- trigonal SrBe$_{2}$(PO$_{4}$)$_{2}$ (P$\bar{3}$), gap: HSE06: the Bethe-Salpeter equation (on r²SCAN's bands, from HSE06's gap) excitation energy of the lowest bright exciton (using the HSE06 band gap) 6.90 eV
- tetragonal NaBeAsO$_{4}$ (I$\bar{4}$), gap: HSE06: the Bethe-Salpeter equation (on r²SCAN's bands, from HSE06's gap) excitation energy of the lowest bright exciton (using the HSE06 band gap) 5.68 eV
- Cs2Hg5Br2Cl10 (C2/m), gap: HSE06: the Bethe-Salpeter equation (on r²SCAN's bands, from HSE06's gap) excitation energy of the lowest bright exciton (using the HSE06 band gap) 2.91 eV
- monoclinic KB$_{5}$O$_{7}$(OH)$_{2}$·H$_{2}$O (P2$_{1}$/c), gap: HSE06: the Bethe-Salpeter equation (on r²SCAN's bands, from HSE06's gap) excitation energy of the lowest bright exciton (using the HSE06 band gap) 6.91 eV
- LiB4F13 (P1), gap: HSE06: the Bethe-Salpeter equation (on r²SCAN's bands, from HSE06's gap) excitation energy of the lowest bright exciton (using the HSE06 band gap) 9.62 eV
- rhombohedral sodium hexafluorophosphate (R3), gap: HSE06: the Bethe-Salpeter equation (on r²SCAN's bands, from HSE06's gap) excitation energy of the lowest bright exciton (using the HSE06 band gap) 8.24 eV
- monoclinic Cs$_{2}$HgOBr$_{2}$ (C2/m), gap: HSE06: the Bethe-Salpeter equation (on r²SCAN's bands, from HSE06's gap) excitation energy of the lowest bright exciton (using the HSE06 band gap) 3.44 eV
- orthorhombic PbLuO$_{2}$F (Pnma), gap: HSE06: the Bethe-Salpeter equation (on r²SCAN's bands, from HSE06's gap) excitation energy of the lowest bright exciton (using the HSE06 band gap) 3.65 eV
- hexagonal Cs$_{2}$MgScCl$_{6}$ (P$\bar{6}$m2), gap: HSE06: the Bethe-Salpeter equation (on r²SCAN's bands, from HSE06's gap) excitation energy of the lowest bright exciton (using the HSE06 band gap) 1.11 eV
- tetragonal LiBaSF (P4/nmm), gap: HSE06: the Bethe-Salpeter equation (on r²SCAN's bands, from HSE06's gap) excitation energy of the lowest bright exciton (using the HSE06 band gap) 4.21 eV
- orthorhombic potassium thioantimonate (Cmc2$_{1}$), gap: HSE06: the Bethe-Salpeter equation (on r²SCAN's bands, from HSE06's gap) excitation energy of the lowest bright exciton (using the HSE06 band gap) 2.73 eV
- triclinic Pb$_{3}$(PF$_{6}$)F$_{5}$ (P1), gap: HSE06: the Bethe-Salpeter equation (on r²SCAN's bands, from HSE06's gap) excitation energy of the lowest bright exciton (using the HSE06 band gap) 5.11 eV
- ZnAl3TiN5 (P63mc), gap: HSE06: the Bethe-Salpeter equation (on r²SCAN's bands, from HSE06's gap) excitation energy of the lowest bright exciton (using the HSE06 band gap) 2.37 eV
- orthorhombic arsenic pentachloride (Pmmn), gap: HSE06: the Bethe-Salpeter equation (on r²SCAN's bands, from HSE06's gap) excitation energy of the lowest bright exciton (using the HSE06 band gap) 1.80 eV
- orthorhombic CsCuO (Cmcm), gap: HSE06: the Bethe-Salpeter equation (on r²SCAN's bands, from HSE06's gap) excitation energy of the lowest bright exciton (using the HSE06 band gap) 1.67 eV
- cubic sodium molybdate, gap: HSE06: the Bethe-Salpeter equation (on r²SCAN's bands, from HSE06's gap) excitation energy of the lowest bright exciton (using the HSE06 band gap) 3.34 eV